Calculated properties

formula  symmetry  functional  calculated direct band gap [eV]
BaLa2PtO5  P4/mbm  HSE06 hybrid DFT  3.96